Calculated properties

We ran MS1 on I substituting for Br (site 3 of 4) in Sc7CBr12 (R3) (1 in 24) and found that its N(E) within ~0.4 eV of E_F is 0.377 states/eV per atom.
We ran vdW-DF3-opt1 on substitutional silicon on the arsenic site in trigonal Y₅As₃ (P-31m) (1/18 substitution) and found that its N(E) within ~0.4 eV of E_F is 0.736 states/eV per atom.
We ran DFT-r2SCAN on B substituting for N (next to 1 Hf, 4 Nb and 1 Ti) in HfTi2NbN4 (P4mm) (1 in 16) and found that its N(E) within ~0.4 eV of E_F is 0.393 states/eV per atom.
When Ge substituting for Si (next to 3 Hf and 6 Pt) in Hf3Pt4Si4 (C2/m) (1 in 12) is calculated with DFT-PBEsol, the N(E) within ~0.4 eV of E_F is 0.320 states/eV per atom.
We ran DFT-r2SCAN on substitutional zirconium on the hafnium site in monoclinic Ba₂LaHfO₆ (C2/m) (1/4 substitution) and found that its N(E) within ~0.4 eV of E_F is 0.877 states/eV per atom.
We ran DFT-PBEsol on orthorhombic PdAg₃ (Pmmn) and found that its N(E) within ~0.4 eV of E_F is 0.278 states/eV per atom.
When a neutral interstitial oxygen atom in tetragonal MnPt₄Pd₃ (I4/mmm) (32-site supercell) is calculated with DFT-PBEsol, the N(E) within ~0.4 eV of E_F is 1.079 states/eV per atom, the spin polarisation in the vicinity of the Fermi level is 17.16 %, the cell spin magnetic moment is 17.39 μ_B and the largest local magnetic moment (spin contribution) is 3.710 μ_B.
When substitutional bismuth on the antimony site (8-fold site) in hexagonal Zr₅Sb₄ (P6₃/mcm) (1/16 substitution) is calculated with vdW-DF2, the N(E) within ~0.4 eV of E_F is 0.626 states/eV per atom.
When a neutral Y vacancy (next to 12 Cu, 1 Mg and 3 Y) in MgY3Cu8 (Cm) (36-atom cell) is calculated with DFT-PBEsol, the N(E) within ~0.4 eV of E_F is 0.613 states/eV per atom.
We ran DFT-PBEsol on Sc substituting for Au in Nb3Au (Pm-3n) (1 in 8) and found that its N(E) within ~0.4 eV of E_F is 1.138 states/eV per atom.
When substitutional lead on the aluminum site in tetragonal Hf₆InAl (P4/mmm) (1/4 substitution) is calculated with DFT-HSE06, the N(E) within ~0.4 eV of E_F is 0.695 states/eV per atom.
When substitutional bismuth on the tin site in antiperovskite Yb₃SnO (Pm-3m) (1/8 substitution) is calculated with rev-vdW-DF2 (remark: doubtful), the N(E) within ~0.4 eV of E_F is 0.083 states/eV per atom.
When substitutional zinc on the silver site (5-fold site) in tetragonal BaAg₃Sn (I4mm) (1/15 substitution) is calculated with DFT-r2SCAN (remark: doubtful: the average over energy may be far from the value at the Fermi level itself, and can even change the other way), the N(E) within ~0.4 eV of E_F is 0.393 states/eV per atom.
We ran DFT-HSE06 on orthorhombic La₃Pd(110) surface (Cmcm) (11.0 Å slab) and found that its N(E) within ~0.4 eV of E_F is 0.983 states/eV per atom.
We ran r²SCAN+D3(BJ)-ATM on substitutional niobium on the tungsten site (next to 8 V and 6 W) in tetragonal TaV₂W₃ (P4/mmm) (1/12 substitution) and found that its N(E) within ~0.4 eV of E_F is 0.860 states/eV per atom.
We ran DFT-PBEsol on Sn substituting for Al in LaAg6Al2 (P4/mmm) (1 in 8) and found that its N(E) within ~0.4 eV of E_F is 0.424 states/eV per atom.